Simulation summary

compound & symmetry & method & volume [Å³/atom] \\
\hline
Be$_2$AlPN$_4$ & Pnma & DFT-r2SCAN & 9 \\